[derived from r2SCAN and from the RPA on formation and cohesion (on PBE's orbitals)] BaOsH8 (I-4m2): RPA correction to E_form = 0.10 eV atom⁻¹
[derived from PBEsol and from the RPA on formation and cohesion (on PBE's orbitals)] fcc scandium dihydride: RPA correction to E_form = 0.08 eV atom⁻¹
[derived from r2SCAN and from the RPA on formation and cohesion (on PBE's orbitals)] tetragonal CsN3 (I4/mcm): RPA correction to E_form = 0.16 eV atom⁻¹
[derived from r2SCAN and from the RPA on formation and cohesion (on PBE's orbitals)] TiNbN2 (R3m): RPA correction to E_form = 0.15 eV atom⁻¹
[derived from r2SCAN and from the RPA on formation and cohesion (on PBE's orbitals)] B1 lanthanum phosphide: RPA correction to E_form = 0.14 eV atom⁻¹
[derived from r2SCAN and from the RPA on formation and cohesion (on PBE's orbitals)] NiAlSi (F-43m): RPA correction to E_form = 0.08 eV atom⁻¹
[derived from r2SCAN and from the RPA on formation and cohesion (on PBE's orbitals)] Cs2PtH6 (Fm-3m): RPA correction to E_form = 0.07 eV atom⁻¹
[derived from r2SCAN and from the RPA on formation and cohesion (on PBE's orbitals)] potassium hexahydridoplatinate (Fm-3m): RPA correction to E_form = 0.08 eV atom⁻¹